Simulation summary

According to PBEsol, MgLaZnIn (110) (F4̄3m, #216) (12.8 Å thick) has a surface energy per unit area of 0.87 J/m^2.
At the OFR2 level, the (100) surface of Cr4Ru (I4/m) (12.8 Å film) shows a work function φ of 4.27 eV.
Measurements on Zn3P2O8 (phase not stated) find a formation enthalpy of -2892 kJ/mol (298 K). According to r2SCAN, Zn₃P₂O₈ (P1̄, #2) has an E_f of -2.16 eV atom⁻¹.
According to HSE06, the (101) surface of Nb4VGa3 (I4/mcm) (6.7 Å film) (remark: doubtful: it includes the strain energy of another functional's geometry) has a surface energy per unit area of 2.38 J/m^2.
At the r2SCAN level, Mg₄La₂PtAg (010) (Amm2, #38) (11.0 Å thick) shows a surface energy per unit area of 0.98 J/m^2.
According to PBEsol, Pd₃Au₃In₂ (Pmmm, #47) has an electronic DOS in a window of about ±0.4 eV centered on the Fermi energy of 0.324 states/eV per atom.
At the r2SCAN level, ordered Ba₁.₅Sr₀.₅Bi₂O₅ (Pmc2₁, #26) shows an electron band mass of 0.56 m₀.
At the PBEsol level, the (100) surface of Ni4Al (Imma) (7.6 Å film) shows a work function φ of 4.91 eV.
At the LDA level, a (110) thin film of IrCo₂Al (roughly 7 angstroms thick) (remark: doubtful) shows a work function φ of 4.90 eV.
According to HISS, Y on the Pd site in Pd₂In₃ (P3̄m1, #164) (1/18 substitution) has an electronic DOS in a window of about ±0.4 eV centered on the Fermi energy of 0.238 states/eV per atom.
At the PBEsol level, Hf₂WIrO₈ (Cmm2, #35) shows an E_f of -2.43 eV atom⁻¹.
At the MACE-MPA-0 (machine-learned potential) level, a neutral Nb vacancy (site 2 of 2) in Nb4GaC2 (R-3m) (28-atom cell, from the pure elements) shows a defect formation enthalpy ΔHf of 3.41 eV.
According to r2SCAN, Ba3CaCo2Na2N2 (Fmmm) has a cell volume per atom of 23.8 Å^3/atom.
Experimentally, WO3 (hexagonal, P6/mmm) has an optical gap of 3.17 eV (nanostructure, hydrothermal nanosheet film grown with 20% ethanol, UV-Vis Tauc plot). At the HSE06 level, Ti on the W site in h-WO₃ (P6/mmm, #191) (with 16.7% titanium) (remark: doubtful: the moment doesn't fit the electron count, so bands are partly filled on this k-mesh) shows a calculated widest DOS gap near the Fermi level EF of 1.297 eV, a calculated E_LUMO − E_HOMO of 0.000 eV, a net spin magnetic moment per cell of 1 μB and a maximum local spin moment of 0.161 μB.
According to PBEsol, neutral antisite Te on the Au sublattice in K₅AuO₂Te (P4/mmm, #123) (36-atom host supercell) has a calculated widest DOS gap near the Fermi level EF of 1.712 eV and a calculated E_LUMO − E_HOMO of 0.000 eV.
According to N12, Cl on the Se site in Cu₂HgSnS₃Se (Cm, #8) (1/4 substitution) has a calculated E_LUMO − E_HOMO of 0.000 eV.
At the PBEsol0 level, Be on the In site in 3R-CuInO₂ (1/7 substitution) shows a calculated widest DOS gap near the Fermi level EF of 1.183 eV, a calculated E_LUMO − E_HOMO of 0.000 eV, a net spin magnetic moment per cell of 1 μB and a maximum local spin moment of 0.283 μB.
According to PBEsol, V₂Ru₂Ga (Cmcm, #63) has an electronic DOS in a window of about ±0.2 eV centered on the Fermi energy of 0.506 states/eV per atom, a Voigt–Reuss–Hill shear modulus of 110.1 GPa, a VRH-averaged elastic modulus E of 287.2 GPa, a Hill-averaged Poisson ratio of 0.304, a polycrystalline longitudinal sound velocity of 6.443 km s⁻¹ and a transverse sound velocity vt of the polycrystalline aggregate of 3.416 km s⁻¹.
At the r2SCAN level, ScPd₄Au₅ (P1̄, #2) shows a unit-cell edge length a of 4.874 Å, a b of 5.717 Å, a unit-cell parameter c of 6.453 Å, a ρ of 14.61 g/cm³, a mean nearest-neighbour (NN) spacing of 2.796 Å and a closest atom–atom distance of 2.773 Å.
According to MACE-MPA-0 (machine-learned potential), ZrPt₄Hg₂Au₂ (Imm2, #44) has a K0 of 166 GPa.
According to HSE06, Mg substituting for Na in Na2LiAu3 (P63/mmc) (1 in 12) has a substitutional energy of -0.03 eV.
According to HSE06, a (001) thin film of CaMgF₄ (approximately 8 Å thick, indexed in the ordered unit cell, with Br on the outermost F sites) has a calculated direct band gap of 5.831 eV.
At the v2-sregTM level, a (100) thin film of YPd₂Si₂ (roughly 8 angstroms thick) shows a work function φ of 4.37 eV.
According to r2SCAN, Mg substituting for Ti (site 2 of 4) in Ti7CuAl6 (P2/m) (1 in 14) has an electronic DOS in a window of about ±0.4 eV centered on the Fermi energy of 0.811 states/eV per atom.